Calculated properties

- hexagonal Fr₂O₃Os in P6₃/mmc, #194: r²SCAN+rVV10 average volume per atom 29 Å^3/atom
- Y2FeNiAl4 in Amm2: DFT-r2SCAN average volume per atom 18 Å^3/atom
- trigonal F₆InV in P3̄1c, #163: r²SCAN+U average volume per atom 13 Å^3/atom
- cubic holmium hexaboride (HoB₆) in Pm3̄m, #221: DFT-r2SCAN average volume per atom 10 Å^3/atom